Calculated properties

Compound  Symmetry  Functional  Result
Cd4Te3Se  Pmm2, No. 25  r²SCAN+rVV10  electron band mass 0.10 mₑ
La6GeP2S3  C2/m, No. 12  r²SCAN+rVV10  Drude plasma frequency 3.52 eV; root-mean-square Fermi velocity 6.51 ×10⁵ m/s; product of resistivity and mean free path 26.8 ×10⁻¹⁶ Ω m²; ħω_p,min 3.44 eV; maximum plasma frequency 3.63 eV; ρλ along the most favorable axis 25.9 ×10⁻¹⁶ Ω m²